First-principles data

PBEsol gives the point defect Si_Ga (site 2 of 3) in Ba2Au3Ga4Ge in C222 (substituted fraction x = 1/12) a substitution energy of 0.16 eV.
HSE06+D3(BJ) predicts that the point defect Br_Se (site 6 of 6) in ordered W0.25Mo0.75Se1.5Te0.5 in Cm (substituted fraction x = 1/12) has a theoretical widest gap near the Fermi level of 0.674 eV and a theoretical gap between filled and empty levels of 0.000 eV.
HSE06 predicts that a (100)-cut slab of V3Ga2 (about 10 Å thick, with indium in place of the outermost gallium) has a theoretical band gap of 0.00 eV.
r2SCAN gives NbRh2Zn in I4/mmm a volume of 14.6 Å³/atom.
PBEsol predicts that a MgYAl(10-10) slab in P6_3/mmc (film thickness 8.7 Å) has a density of states within about 0.2 eV of the Fermi level of 1.019 states/eV per atom.
GFN1-xTB (tight binding) predicts that WSe3 in Cmcm has a density of states within about 0.4 eV of the Fermi level of 0.382 states/eV per atom and a highest zone-centre vibration of the computed cell of 383.8 cm⁻¹.
PBEsol gives Cr substituting for Fe (site 1 of 3) in Fe6Pt3PdNi2 in P4/mmm (4.17% Cr) (remark: doubtful) a lattice constant a of 2.636 Å, a lattice constant c of 21.73 Å, a mean distance from the doped site to its 12 nearest neighbours of 2.587 Å and a change in volume per atom of 0.079 %.
PBEsol predicts that a La3Sb(111) slab in Pm-3m (film thickness 8.5 Å) has a density of states within about 0.2 eV of the Fermi level of 1.415 states/eV per atom.
r2SCAN predicts that the point defect V_O[0] in YO in R-3m (28-atom host supercell) has a mean outward shift of the defect site's first shell of neighbours of 0.092 Å and a largest shift of a host atom of 0.138 Å.
HISS gives an ordered Sr0.5Ca0.5ZnSi(11-20) slab in P-3m1 (film thickness 4.2 Å) (remark: doubtful: it includes the strain energy of another functional's geometry) a surface energy of 1.01 J/m2.
MS1 predicts that a neutral Pt vacancy in BaRhPtIn2 in P4/nmm (30-atom cell, from the pure elements) (remark: doubtful: it includes the strain energy of another functional's geometry) has a formation energy of 1.57 eV.
r2SCAN gives Se substituting for N (site 2 of 2) in Y2ScN3 in Immm (6.67% Se) a lattice constant a of 3.411 Å, a lattice constant b of 4.874 Å, a lattice constant c of 10.23 Å, a mean distance from the doped site to its 6 nearest neighbours of 2.633 Å and a change in volume per atom of 4.281 %.